First-principles data

1. interstitial H near the interface of SiO2 on Si(001) (model 2), 1.1 Å into the Si from interface 1, bonded to 2 Si at charge +1, bonded to 1 Si at charge -1: HISS (remark: one site in one model; a metastable level in HSE06; includes a wider rearrangement of the stack; the same calculation in HSE06 missed its lab check) transition level above valence band of Si (+1/0) 1.07 eV
2. hydroxylated α-Al2O3(0001) surface with 15.3 bridging OH groups per nm², band of the O-H stretch of weakly hydrogen-bonded OH bonded to two Al (the 2nd highest in wavenumber of 3 such; 2 modes per cell) at the reacting site after the step Ru(dmbd)(CO)3 → Ru(dmbd)(CO)2* + CO (dmbd = 2,3-dimethylbutadiene), cell covering 1.4 square nanometres: GGA-PBEsol (remark: the product may have lower forms) mean length of the stretching bonds 0.974 Å
3. amorphous SiO2 with a surface OH density of 4.1 nm⁻², N atom (in C6H18N3Ta; bonded to 2 C and Ta; one of 3 alike) of the adsorbed product of the step O-H* + O-Ta(NMe2)4* → (O)2Ta(NMe2)3* + HNMe2 (earlier: Ta(NMe2)5 binds at O-H and loses NMe2 as HNMe2), θ = 0.69 nm⁻²: r²SCAN on r²SCAN+rVV10 geometries (remark: one small patch, and a learned potential made the glass; the surface is metastable, as it has a lower form; the product may have lower forms) Bader charge of N (ground state) -1.25 e, Bader charge of N (with the core hole, counting its charge) -1.18 e, adsorbate's gain of Bader electrons with the core hole (which overstates the charge transfer) 0.14, range of the initial-state N 1s shifts over the like atoms (highest less lowest) 0.51 eV
4. bilayer of WSiGeN4 (N-Si-N-W-N-Ge-N from the bottom) on WSi2N4 in AbBcBbA BaAcAaB stacking, stacking order: bottom → top, anions: uppercase, in-plane lattices: strained to match: r²SCAN+rVV10 (remark: not checked against measurements) interlayer spacing between the facing atomic planes 2.879 Å, electrostatic potential step (vacuum above minus below) -554.1 mV, interlayer shear mode of rigid layers 21.4 cm-1, interlayer breathing mode of rigid layers 29.5 cm-1, electron transfer from the lower layer to the upper 0.00 ×10¹² cm⁻²
5. bilayer of GaSe-type GaInSe2 (Se-In-Ga-Se from the bottom) on ZrSe2 with its upper layer shifted 5/12 of the cell's long diagonal from AbC CaaC stacking, notation read upward, anions as capital letters, coherently strained to a shared lattice, AbC-AbbA at 1/3: r²SCAN+rVV10 (remark: not checked against measurements) energy relative to AbC AbbA stacking 10.11 meV per unit cell, interlayer spacing between the facing atomic planes 3.193 Å, electrostatic potential step (vacuum above minus below) 335.1 mV
6. amorphous-phase Ga2O3, O atom (bonded to 3 Ga; 2.69 Å from the defect) (the higher in coupling of 2 such) at an O vacancy holding one H (charge +1; as H on metal; the missing O was bonded to 3 Ga; nearest metals Ga at 2.0 Å, Ga at 2.0 Å, Ga at 2.2 Å, Ga at 3.1 Å and Ga at 3.3 Å): HSE06 on r²SCAN geometries (remark: such values missed their lab check; a learned potential made the glass) quadrupole coupling C_Q of ¹⁷O 6.49 MHz
7. magnesium and tungsten co-doped tetragonal-phase ZrO2 (P42/nmc), at 6.25% and 6.25% of cation sites, respectively, relaxed lattice parameters and positions (zero stress), one Zr28Mg2W2O64 SQS, no configurational averaging: r²SCAN+rVV10 (remark: the tetragonal cell is distorted, and is tetragonal only on average) volume per cation site 33.79 Å³
8. amorphous In-Ga-Zn oxide (In:Ga:Zn = 1:4:1), O atom (bonded to 2 Ga and 1 Zn; 3.94 Å from the defect) at an O vacancy (charge +2; the missing O was bonded to 2 Ga and 1 Zn; nearest metals Ga at 2.2 Å, Zn at 2.5 Å, Ga at 2.9 Å, Ga at 3.0 Å and Ga at 3.2 Å): r2SCAN meta-GGA (remark: not checked against measurements; a learned potential made the glass; includes a lasting rearrangement of the glass; without the cell's charged background, about 0.2 eV higher per unit of positive charge; with the core hole its sign may differ) initial-state O 1s binding-energy shift (relative to its element's mean in the defect-free film) -0.44 eV, initial-state O 1s binding-energy shift (relative to the same atom without the defect) -0.14 eV
9. a-GaZnO (Ga:Zn = 1:5), O atom (bonded to 1 Ga and 2 Zn; 2.10 Å from the defect) at interstitial H (charge -1; as a hydroxyl; nearest metals Zn at 2.3 Å, Zn at 2.5 Å, Zn at 2.8 Å, Zn at 3.0 Å and Zn at 3.4 Å): r2SCAN meta-GGA (remark: not checked against measurements; a learned potential made the glass; metals trap two of the electrons, and in HSE06 such forms are almost never as stable as charge +1; includes a lasting rearrangement of the glass; without the cell's charged background, about 0.2 eV higher per unit of positive charge; with the core hole its sign may differ) initial-state O 1s binding-energy shift (relative to its element's mean in the defect-free film) -0.39 eV, initial-state O 1s binding-energy shift (relative to the same atom without the defect) 0.02 eV
10. substitutional Mn (Si site) at the (101) twin boundary of NiSi in the MnP structure, solute concentration per unit boundary area: 0.99 nm⁻²: PBEsol + Landauer transport (remark: the same calculation in r2SCAN missed its lab check on pure metals' clean boundaries; a lower structure may exist; what a magnetic solute adds depends strongly on the functional; may not be converged) specific resistance added to the clean boundary's 0.44 fΩ m², specific resistance 2.04 fΩ m², mean electron reflection probability 56.4 %, Landauer conductance per area 0.2759 ×10¹⁵ S/m²
11. bulk diffusion of Al in Rh: RPBE (remark: the same calculation in r2SCAN missed its lab check) activation energy including any defect formation 3.21 eV
12. Ir(111) slab with a p(2×2) array of O adatoms in threefold fcc positions (¼ monolayer), Si atom (bonded to F and 3 C) of intact adsorbed SiMe3F, θ = 0.98 nm⁻²: r²SCAN ΔSCF on r²SCAN+rVV10 geometries (remark: not checked against measurements; the hole is probably overscreened in this small cell) core-level Si 2p3/2 binding-energy shift (relative to Si bonded to F and 3 C in gaseous SiMe3F, after adding the adsorbate-free surface's work function) -0.28 eV, final-state (screening) part of the Si 2p3/2 shift (relative to Si bonded to F and 3 C in gaseous SiMe3F, after adding the adsorbate-free surface's work function) -1.47 eV
13. 4H-SiC in P63mc, Sc on Si's site next to interstitial F, 4H polytype, charge -2, on the Si site with 4 C at 1.88 to 1.89 Å, atom: F with 3 Si at 1.90 to 2.06 Å, 1 Sc at 2.21 Å and 6 C at 2.25 to 2.42 Å, part of the defect: r2SCAN meta-GGA Bader charge of F (ground state) -0.95 e
14. substitutional Ni on Ti sites at the (113) twin boundary in C54 TiSi2, 1.4 nm⁻² solute, setting a < b < c: r2SCAN meta-GGA shortest Ni-Si distance 2.30 Å, Bader charge of the Ni solute -0.53 e, expansion normal to the boundary, relative to the clean one -0.05 Å
15. NH2/NH-terminated β-Si3N4(0001) (6.0 NH2 nm⁻², 6.0 NH nm⁻²), band of the bend of NH bonded to two Si (the lower in wavenumber of 2 such; 3 modes per cell) at the reacting site before the step N-H* + HfI4 → N-HfI3* + HI, cell covering 1.5 square nanometres: GGA-PBEsol (remark: not checked against measurements) infrared intensity (per cell, field normal to the surface) 20 km/mol
16. reaction Al(hfac)(CH3)2* → Al(hfac)(CH3)* + CH3* on Al/Cu-terminated η2-CuAl(001) (axes b < c < a), hfac: hexafluoroacetylacetonate: RPBE//rev-vdW-DF2 (remark: this method puts whole depositions too far uphill) reaction energy (each species adsorbed separately) -0.76 eV
17. Ru at the Σ9 (111)/(-1-15)[1-10] asymmetric tilt grain boundary in fcc Cu, on Cu sites, solute coverage 3.01 atoms/nm²: r2SCAN meta-GGA (remark: a lower structure may exist) shortest Ru-Ru distance 2.53 Å, shortest Ru-Cu distance 2.62 Å, Bader charge of the Ru solute -0.14 e, expansion normal to the boundary, relative to the clean one 0.08 Å
18. BN in F-43m, C on B's site next to a vacancy of B, charge 0, spin 1, about Cs symmetry, nucleus: C with 4 N at 1.40 to 1.53 Å, part of the defect, 4.04 Å from the atom with the most spin: r²SCAN on HSE06 geometries net spin on the atom (in its Voronoi cell) 0.000 electrons
19. hydroxylated m-HfO2(-111) with terminal and bridging OH coverages of 2.3 and 2.3 nm⁻², surface O atom (bonded to H and 2 Hf, and to W of the adsorbate; donating an H bond to O; 0.5 Å below the adsorbate-free surface's top heavy atom) beside the adsorbed product of the step W(CO)6 → W(CO)5* + CO, θ = 0.76 nm⁻²: HSE06 ΔSCF on r²SCAN+rVV10 geometries (remark: its lab check passed, but had no case like this; the product may have lower forms) core-level O 1s binding energy (from the vacuum level of the adsorbate-free surface, calibrated to one measured line) 536.61 eV, core-level O 1s binding-energy shift (relative to the substrate's own line) 1.41 eV
20. a bilayer of PtSSe (Se-Pt-S from the bottom) on H-MoTe2 in AbA AcB stacking, sites lettered from the bottom, anions in capitals, strained to a common lattice: HSE06-D3(BJ) on r²SCAN+rVV10 geometries (remark: not checked against measurements; sensitive to the layer spacing, which this method didn't relax) energy relative to AbA BaC stacking 160.62 meV per unit cell
21. bare Ru(0001), Si atom (bonded to 2 H and 2 N) of intact adsorbed SiH2(NHtBu)2, coverage 0.63 per nm²: r²SCAN on r²SCAN+rVV10 geometries (remark: at best metastable, as a reacted form is lower) Bader charge of Si (ground state) 2.87 e, Bader charge of Si (with the core hole, counting its charge) 2.44 e, adsorbate's gain of Bader electrons with the core hole (which overstates the charge transfer) 0.33
22. HBr adsorbed on bare Ge(111), with adatoms and rest atoms (2×2), coverage 0.60 per nm², intact: r²SCAN+rVV10 (remark: at best metastable, as a reacted form is lower in r2SCAN+rVV10) deformation energy of the surface 0.03 eV, deformation energy of the adsorbate 0.08 eV, interaction energy of the deformed adsorbate and surface -0.47 eV, nonlocal dispersion term of the adsorption energy -0.12 eV, zero-point energy change on adsorption 0.01 eV, highest harmonic wavenumber of the adsorbate 1700 cm-1
23. a-InZnO (In:Zn = 5:1), In atom (bonded to 6 O; 3.29 Å from the defect) at interstitial H (charge -1; as H on metal; nearest metals Zn at 1.8 Å, In at 2.0 Å, In at 3.3 Å, In at 3.3 Å and In at 3.4 Å): LAK on r²SCAN geometries (remark: such values missed their lab check, which had only other elements; a learned potential made the glass; usually not the lowest form at this charge) quadrupole coupling C_Q of ¹¹⁵In 174 MHz
24. wurtzite GaN, fluorine–phosphorus complex (F(i)–P(N)), Cs geometry, charge q = -1: r2SCAN meta-GGA (remark: the structure may be metastable in r2SCAN) mean distance from F to 2 Ga neighbours (for the defect's F) 1.948 Å, net spin moment 0 μB
25. zincite (ZnO), interstitial arsenic (As(i)), 1E20 defects/cc, defect charge +3, free-carrier scattering off: r²SCAN + T-matrix and Boltzmann transport (remark: this method missed its lab check on dopants that give free carriers; the defect's scattering is probably a little low; the longest shear waves are probably too slow; its structure depends on the supercell's size) mean phonon-defect scattering rate from the force-constant change alone (0.5 THz) 0.17 ns⁻¹, mean phonon-defect scattering rate from the force-constant change alone (1 THz) 4.3 ns⁻¹
26. HfO2 + 6.25 at.% La + 6.25 at.% Nb (cation basis), orthorhombic Pbca, antipolar, in-plane cell vectors of the polar phase's (001) plane scaled by 0% biaxial strain, own orientation of lowest energy, one special quasi-random Hf28La2Nb2O64 cell: r²SCAN+rVV10 (remark: not checked against measurements) shortest edge of the pseudocubic cell 5.032 Å, middle edge of the pseudocubic cell 5.058 Å, longest edge of the pseudocubic cell 5.257 Å
27. bare CoSi2(111), ending in a Si-Co-Si trilayer, ordered monolayer of the carboxylic acid C5H10O2 (R-COOH → RCOO* + ½ H2, R = butyl): optB88-vdW on rev-vdW-DF2 geometries (remark: not checked against measurements; a small difference, which magnifies errors; at one density or more, includes a rearrangement of the surface) reaction energy per added molecule (on going from 4.10 to 5.47 per nm², negative if favourable) 0.5 eV
28. pristine W(110), Si atom (bonded to 4 O, and to W of the surface) of intact adsorbed Si(OEt)4, θ = 0.88 nm⁻²: RPBE ΔSCF on r²SCAN+rVV10 geometries (remark: not checked against measurements; partly dissociated, with a bond stretched by over 18%; at best metastable, as a reacted form is lower) core-level Si 2p3/2 binding-energy shift (relative to Si bonded to 4 O in gaseous Si(OEt)4, after adding the adsorbate-free surface's work function) -1.01 eV
29. the reaction SiCl4* → SiCl3* + Cl* on Si-terminated IrSi(011) (axes b < a < c) precovered with 2.5 CH2CHCH2 per nm², 1.57 nm² cell: harmonic transition-state theory on RPBE//rev-vdW-DF2 (remark: the barrier may be too high, as the path starts above the reactants' lowest state; may be too fast, as any rise to the separated fragments isn't counted) log10 of the reaction probability per collision from the gas (300 °C, if the layer doesn't block it) -22.1
30. vitreous GeSe2, reaction Ge-Se + H2 → Ge-H + H-Se of one molecule with one Ge-Se bond, single typical site, bond length 2.38 Å, target Ge coordination: 4 Se, leaving Se coordination: 2 Ge, bond angle at Se: 80°, molecule alongside but not yet reacted: r²SCAN+rVV10 (remark: a learned potential made the glass) distance from the attacked Ge to the leaving Se 2.38 Å, distance from the attacked Ge to the molecule's attacking H 4.14 Å, distance from the molecule's attacking H to the transferred H 0.75 Å, distance from the leaving Se to the transferred H 3.62 Å
31. rhombohedral LaAlO3 in R-3c, nickel atom occupying an aluminum lattice site (Ni(Al)), spin magnetic moments of 0 and 1 μB in charge states +1 and 0, respectively: DD-r²SCAN transition level above valence band (+1/0) 1.48 eV, transition level below conduction band (+1/0) 4.77 eV
32. SrTiO3 (perovskite, 8 f.u. cell, 6 Nd in place of Sr, 6 Al in place of Ti), one quasi-random cell, stress-free, space group Amm2, pseudocubic axes a ≤ b ≤ c: GGA-PBEsol (remark: the same calculation in PBEsol on the r2SCAN+rVV10 structure missed its lab check) optical permittivity along a 4.90, optical permittivity along b 4.90, optical permittivity along c 4.90